compound; symmetry; case; functional; result; measured
Mg3Sn5O8; Pm; -; DD-r²SCANH; "computed max. energy gap near EF 1.635 eV; computed gap between the highest occupied and lowest unoccupied levels 1.635 eV"; -
HfSn₃S₅Se₃; Pm; neutral missing S atom (v_{S}) (site 2 of 5), cell size N_atoms = 36; r²SCAN+D3(BJ)-ATM; "computed max. energy gap near EF 0.730 eV; computed gap between the highest occupied and lowest unoccupied levels 0.000 eV"; -
AuAlS₂; C2/c; Hg on the Al site (Hg_{Al}), 8.33% Hg doping; HSE06 hybrid DFT; "computed max. energy gap near EF 1.365 eV; computed gap between the highest occupied and lowest unoccupied levels 0.000 eV"; -
InGaAlN₃; P6₃mc; neutral missing N atom (v_{N}) (next to 1 Ga and 3 In), cell size N_atoms = 48; HSE06 hybrid DFT; "computed max. energy gap near EF 1.792 eV; computed gap between the highest occupied and lowest unoccupied levels 0.000 eV; net μ_spin per cell 1 Bohr magnetons; maximum spin magnetic moment on a single atom 0.106 Bohr magnetons"; -
SO₃ (sulfur(VI) oxide); P2₁/c; -; HSE06 hybrid DFT; "computed max. energy gap near EF 7.425 eV; computed gap between the highest occupied and lowest unoccupied levels 7.425 eV"; -
chalcopyrite CuInS2; I-42d; Nb substituting for In, 1 in 8; HSE06 hybrid DFT; "computed max. energy gap near EF 0.716 eV; computed gap between the highest occupied and lowest unoccupied levels 0.716 eV; net μ_spin per cell 2 Bohr magnetons; maximum spin magnetic moment on a single atom 1.398 Bohr magnetons"; undoped CuInS2 (chalcopyrite, I-42d): band gap 1.5 eV (298 K)
Li₂In₂STe₃; C2; -; GW (G0W0 from r²SCAN); "computed max. energy gap near EF 2.456 eV; computed gap between the highest occupied and lowest unoccupied levels 2.456 eV"; -
HfSnS4; -; P substituting for S (next to 1 Hf and 2 Sn) in a sheet, 12.5% P; GW (G0W0 from r²SCAN); "computed max. energy gap near EF 1.840 eV; computed gap between the highest occupied and lowest unoccupied levels 1.840 eV"; -